1. otherwise H-covered Si(001)-2×1, band of the rock of CH3 bonded to Ge (2 modes per cell) at the reacting site after the step SiH3CH3(g) → SiH3* + CH3* (at neighbouring atoms of two dimers in one row (bare Ge and bare Ge)), 2.4 nm² cell: PBEsol (remark: not checked against measurements; the product may have lower forms; rough, from few k-points) total in-plane IR intensity per cell (both components added) 320 km/mol
2. amorphous SiO2 with a surface OH density of 4.1 nm⁻², band of the N-C stretch of CH3 bonded to N (mixed with the C-C stretch of CH3 bonded to C; the lower in wavenumber of 2 such; 2 modes per cell) at the reacting site before the step O-H* + O-Hf(NEtMe)3* → (O)2Hf(NEtMe)2* + HNEtMe (earlier: Hf(NEtMe)4 binds at O-H and loses NEtMe as HNEtMe), 1.5 nm² surface cell: rev-vdW-DF2 (remark: not checked against measurements; one small patch, and a learned potential made the glass) absolute IR intensity A per cell (E-field perpendicular to the surface) 33 km/mol